Computed values

The (10-10) surface of YScSb2 (space group P-3m1) (14.5 Å film) was studied in r2SCAN, where its E_vac − EF equals 4.7 eV.
Within r2SCAN+D3(BJ), the (100) surface of LaOsGe3 (space group I4mm) (13.2 Å film) is found to have an E_vac − EF of 4.2 eV.
A (010)-oriented slab of TiNiCu2 (film thickness ~8 Å, plane indexed on the ordered lattice) was studied in HSE06, where its E_vac − EF equals 4.0 eV.
Within LDA, the (100) surface of MgTiZn (space group P4/nmm) (7.9 Å film) is found to have an E_vac − EF of 3.7 eV.
Within LDA, an Y2RuIn3(10-10) slab (space group P63/mmc, #194) (15.0 Å slab) is found to have an E_vac − EF of 3.6 eV.
an ordered Ba0.5Ca0.5AuAs(11-20) slab (space group P-3m1, #164) (6.7 Å slab) was studied in MS1, where its E_vac − EF equals 3.7 eV.
Within HSE06, a (110) film of Ir5CoAl4 (about 8 Å thick, with Rh for the outermost Co) is found to have an E_vac − EF of 5.0 eV.
Within r2SCAN, an Y3Co2Sn3(010) slab (space group C2/m, #12) (10.8 Å slab) is found to have an E_vac − EF of 4.3 eV.
Within LDA, a D022 VAl3(100) slab (5.6 Å slab) is found to have an E_vac − EF of 4.3 eV.
a Pt3Ag2(110) slab (space group I4/mmm, #139) (7.8 Å slab) was studied in r2SCAN, where its E_vac − EF equals 5.0 eV.
a MgNi5P2(010) slab (space group Immm, #71) (15.9 Å slab) was studied in PBEsol, where its E_vac − EF equals 4.2 eV.
Within HSE06, an ordered Hf0.5Ti0.5As0.5P0.5(11-20) slab (space group P-3m1, #164) (9.0 Å slab) is found to have an E_vac − EF of 4.0 eV.
Within r2SCAN, a TaNb2Mo3(100) slab (space group Cmm2, #35) (9.6 Å slab) is found to have an E_vac − EF of 3.7 eV.
The (11-20) surface of LaNiSb (space group P63/mmc) (10.9 Å film) was studied in r2SCAN+rVV10, where its E_vac − EF equals 3.7 eV.
Within HSE06, a MgLaCuGa2(100) slab (space group I-4m2, #119) (4.3 Å slab) is found to have an E_vac − EF of 3.2 eV.
Within r2SCAN, a CoNbGe2(101) slab (space group P4/nmm, #129) (13.5 Å slab) is found to have an E_vac − EF of 4.8 eV.